{"formula": "Ca2FeF6", "sg": "Cmce", "xc": "PBE+U", "lattice constant a [Å]": 16.34, "b-axis length [Å]": 5.452, "c-axis length [Å]": 5.446}
{"formula": "TeMoO₆", "sg": "P4/mmm", "case": "at p = 10 GPa", "xc": "PBE", "lattice constant a [Å]": 5.290, "c-axis length [Å]": 3.743, "density [g cm⁻³]": 5.065, "nearest-neighbor distance averaged over all atoms [Å]": 1.870, "minimum first-shell coordination distance d_min of Mo [Å]": 1.869, "longest Mo–X distance (X = first-shell neighbor) [Å]": 1.871}